At the r2SCAN level, the Cl_Mo-H_i pair in Mo (molybdenum) (Im-3m, no. 229) (periodic simulation cell of 108 sites) shows a distance between the chlorine and hydrogen atoms in the most energetically favorable arrangement found of 2.20 angstrom.
According to HISS, a near-interfacial Ti atom occupying one Si site in a stack of SiO2 on the polar planes of 4H-SiC (SiC side of interface 2 between C-face 4H-SiC(000-1) and SiO2, depth 1.3 Å, site with bonds to 4 C) (remark: one site in one model; includes a wider rearrangement of the stack) has an effective Hubbard correlation energy U of the defect at charge +1 of 1.42 eV.
According to HSE06, the Se_{Si}-O_{i} associate in c-silicon (charge +1, spin 1/2, about Cs symmetry, nucleus: Si with 4 Si at 2.35 to 2.36 Å, 5.83 Å from the atom with the most spin, mean of 2 alike) (remark: probably depends on the cell's size; the isotropic part lacks core polarization) has a ²⁹Si a_iso of -18.4 MHz and an axial component b of the ²⁹Si hyperfine tensor (A∥ = a + 2b) of -0.59 MHz.
According to r2SCAN, helium diffusing interstitially in AuAl2 (purple gold) (Fm-3m, no. 225) (kick-out of Al by He, highest saddle point for 3D diffusion, He coordinated by 1 Al and 1 Au, host Al atoms displaced from their lattice sites) has a net Bader charge of helium of -0.12 e and a He Bader volume of 5.8 Å^3.
At the HSE06 on r2SCAN geometries level, a Ga atom (bonded to 5 O; to 4 O without the defect; 2.49 Å from the defect) at interstitial H (charge +1; as a hydroxyl; nearest metals Ga at 2.5 Å, In at 2.6 Å, Ga at 2.6 Å, Ga at 2.7 Å and In at 2.8 Å) in amorphous In-Ga-O with In:Ga = 1:1 (remark: such values missed their lab check; a learned potential made the glass; includes a lasting rearrangement of the glass) shows a quadrupole interaction constant C_Q of the ⁷¹Ga nucleus of 17.6 MHz.
According to ωB97M-V/SMD//B3LYP-D4, the second intermediate in the aqueous cleavage of the Ti-N bond of TiF3-NHTi(OH)3 (a cluster model of the oxidised surface of a nitride of Ti) by HO2⁻ (keeping its O-O bond) (3 further explicit waters, etchant at 1 mol/L, a path on which the metal first binds the new group; at this point: with the bond whole and a new group other than water on the metal) has a Ti(central)–N(leaving) Wiberg index of 0.44, a partial charge on the central Ti from IAO population analysis of 1.56 e and a leaving-nitrogen IAO charge of -0.94 e.
According to DD-PBE0 on HSE06 geometries, the B_{Al}-Zr_{Al} associate in wurtzite aluminum nitride (P6_3mc, no. 186) (charge 0, spin 1/2, about C1 symmetry, nucleus: Al with 4 N at 1.87 to 1.91 Å, 3.03 Å from the atom with the most spin) (remark: the isotropic part lacks core polarization) has a ²⁷Al isotropic hyperfine coupling constant of 38.6 MHz and a ²⁷Al anisotropic hyperfine constant b (A∥ = a + 2b) of 0.41 MHz.
At the G0W0@ωB97X-D3(BJ)//ωB97X-D3(BJ) level, gaseous Ir(C4H6) (name: (butadiene)iridium) (remark: not checked against measurements) shows a binding energy of the occupied level numbered 1 from the HOMO, degenerate sets counted once of 6.4 eV, a binding energy of the occupied level numbered 2 from the HOMO, degenerate sets counted once of 7.5 eV, a binding energy of the occupied level numbered 3 from the HOMO, degenerate sets counted once of 7.7 eV, a binding energy of the occupied level numbered 4 from the HOMO, degenerate sets counted once of 8.0 eV, a binding energy of the occupied level numbered 5 from the HOMO, degenerate sets counted once of 8.2 eV and a binding energy of the occupied level numbered 6 from the HOMO, degenerate sets counted once of 8.5 eV.
According to HSE06, the V_{Al}-V_{O} associate in theta-aluminium oxide (charge -2, spin 1/2, on the Al site with 4 O at a mean 1.77 Å and the O site with 3 Al at a mean 1.83 Å, about Cs symmetry, nucleus: Al with 6 O at 1.81 to 2.08 Å, part of the defect, 7.56 Å from the atom with the most spin) (remark: the isotropic part lacks core polarization) has a ²⁷Al isotropic hyperfine coupling constant of 0.36 MHz and a ²⁷Al anisotropic hyperfine constant b (A∥ = a + 2b) of 0.05 MHz.
At the r2SCAN level, a Hf_{Si} center in TiSi (titanium monosilicide) (Pnma, no. 62) (remark: not checked against measurements) shows a heat of solution of hafnium (references: bulk Hf and bulk Si) of 3.89 eV.
At the HSE06 level, the Ga_{Mg}-Li_{Mg} associate in periclase (magnesia) (charge -1, spin 1/2, about C2v symmetry, nucleus: Ga with 4 O at 2.03 to 2.19 Å, part of the defect and with the most spin) (remark: this charge is never the stable one) shows a C_Q(⁶⁹Ga) of 9.35 MHz, a η_Q of 0.02, a spin density integrated over the atom's Voronoi cell of 0.398 electrons, an integrated s spin density inside the atomic PAW sphere of 0.372 electrons, a p-orbital spin population in the atom's PAW sphere of 0.028 electrons and an atomic d spin population ρ_d (PAW sphere) of -0.003 electrons.
At the DD-RSH-CAM level, a Br_{N} center in GaAl7N8 (Cm, no. 8) (ordered alloy, Wyckoff 4b, NN: 3 Al + 1 Ga, d_avg = 1.90 Å) (remark: a lower state may be missing) shows a highest stable charge state of 2 e.